Computed values

We ran r2SCAN on Sr2GeAsN (P21/m) and found that its single-crystal elastic constant C44 is 34.7 GPa, its single-crystal elastic constant C55 is 25.8 GPa, its single-crystal elastic constant C66 is 17.7 GPa, its single-crystal elastic constant C15 is -9.4 GPa, its single-crystal elastic constant C25 is 2.4 GPa and its single-crystal elastic constant C35 is 8.2 GPa.

When BaPdZnGe2 (I-4m2) is calculated with r2SCAN, the single-crystal elastic constant C11 is 125 GPa, the single-crystal elastic constant C12 is 42.2 GPa, the single-crystal elastic constant C13 is 50.6 GPa, the single-crystal elastic constant C33 is 88.3 GPa, the single-crystal elastic constant C44 is 37.5 GPa and the single-crystal elastic constant C66 is 28.7 GPa.

When NbRuPdPt (Pmmm) is calculated with r2SCAN, the single-crystal elastic constant C44 is 161 GPa, the single-crystal elastic constant C55 is 162 GPa and the single-crystal elastic constant C66 is 161 GPa.

We ran r2SCAN on YAgIn3 (I4mm) and found that its single-crystal elastic constant C11 is 97.4 GPa, its single-crystal elastic constant C12 is 58.3 GPa, its single-crystal elastic constant C13 is 45.7 GPa, its single-crystal elastic constant C33 is 131 GPa, its single-crystal elastic constant C44 is 26.9 GPa and its single-crystal elastic constant C66 is 32.4 GPa.

When ordered ScPdGa1.5Al0.5 (Cm) is calculated with r2SCAN, the single-crystal elastic constant C46 is 0.2 GPa.

We ran r2SCAN on Hf2BSb (P63/mmc) and found that its single-crystal elastic constant C11 is 195 GPa, its single-crystal elastic constant C12 is 87.8 GPa, its single-crystal elastic constant C13 is 97.7 GPa, its single-crystal elastic constant C33 is 235 GPa and its single-crystal elastic constant C44 is 100 GPa.

We ran r2SCAN on Ta3W4Cr (P4/mmm) and found that its single-crystal elastic constant C11 is 421 GPa, its single-crystal elastic constant C12 is 193 GPa, its single-crystal elastic constant C13 is 184 GPa, its single-crystal elastic constant C33 is 432 GPa, its single-crystal elastic constant C44 is 89.6 GPa and its single-crystal elastic constant C66 is 82.4 GPa.

We ran r2SCAN on Ca3PdN (Pm-3m) and found that its single-crystal elastic constant C11 is 122 GPa, its single-crystal elastic constant C12 is 29.0 GPa and its single-crystal elastic constant C44 is 26.6 GPa.

When C18H32Cl2N12O4Zn (P-1) is calculated with r²SCAN+rVV10, the single-crystal elastic constant C24 is -0.9 GPa, the single-crystal elastic constant C25 is -2.8 GPa, the single-crystal elastic constant C26 is -1.1 GPa, the single-crystal elastic constant C34 is -0.4 GPa, the single-crystal elastic constant C35 is -0.9 GPa and the single-crystal elastic constant C36 is -0.7 GPa.

When CaGd2O4 (Cmcm) is calculated with r2SCAN, the single-crystal elastic constant C11 is 262 GPa, the single-crystal elastic constant C12 is 61.4 GPa, the single-crystal elastic constant C13 is 50.6 GPa, the single-crystal elastic constant C22 is 237 GPa, the single-crystal elastic constant C23 is 96.8 GPa and the single-crystal elastic constant C33 is 190 GPa.

When BiPdO3 (P21/m) is calculated with r2SCAN, the single-crystal elastic constant C44 is 67.5 GPa, the single-crystal elastic constant C55 is 40.8 GPa, the single-crystal elastic constant C66 is 49.0 GPa, the single-crystal elastic constant C15 is 23.5 GPa, the single-crystal elastic constant C25 is -5.3 GPa and the single-crystal elastic constant C35 is 23.7 GPa.

When Zr2Ta3Ge4 (P21/c) is calculated with r2SCAN, the single-crystal elastic constant C44 is 92.4 GPa, the single-crystal elastic constant C55 is 88.5 GPa, the single-crystal elastic constant C66 is 117 GPa, the single-crystal elastic constant C15 is 9.8 GPa, the single-crystal elastic constant C25 is -0.7 GPa and the single-crystal elastic constant C35 is 4.5 GPa.

We ran r2SCAN on SrAgSF (P4/nmm) and found that its single-crystal elastic constant C11 is 122 GPa, its single-crystal elastic constant C12 is 37.7 GPa, its single-crystal elastic constant C13 is 46.9 GPa, its single-crystal elastic constant C33 is 83.2 GPa, its single-crystal elastic constant C44 is 33.7 GPa and its single-crystal elastic constant C66 is 29.8 GPa.

When AgPdAsO6 (P-31c) is calculated with r2SCAN, the single-crystal elastic constant C11 is 307 GPa, the single-crystal elastic constant C12 is 135 GPa, the single-crystal elastic constant C13 is 81.0 GPa, the single-crystal elastic constant C33 is 161 GPa, the single-crystal elastic constant C44 is 46.5 GPa and the single-crystal elastic constant C15 is -6.8 GPa.

When Hg2CdS3 (Cc) is calculated with r²SCAN+rVV10, the single-crystal elastic constant C46 is -6.8 GPa.

When VRu2Ir (P1) is calculated with r2SCAN, the single-crystal elastic constant C45 is 8.2 GPa, the single-crystal elastic constant C46 is 8.1 GPa and the single-crystal elastic constant C56 is -7.6 GPa.